| crystal | symmetry | case | functional | remark | result |
|---|---|---|---|---|---|
| In3SbS2Se4 | Cm | - | DFT-LDA | - | hole mass (harmonic mean over directions) 0.500 m_e |
| thallium hexafluoroarsenate | R-3 | - | r²SCAN | doubtful | hole mass (harmonic mean over directions) 3.192 m_e |
| sodium chromite | C2/m | biaxial ε∥ = -1.5%, (001) plane | GGA-PBEsol | - | hole mass (harmonic mean over directions) 2.264 m_e; largest spin moment on one atom 2.651 μB; energy relative to the unstrained cell 4.544 meV/atom; mean in-plane stress, positive in tension -4.649 GPa |
| ordered In0.5Ga0.5S | P63mc | - | DFT-LDA | - | hole mass (harmonic mean over directions) 0.254 m_e |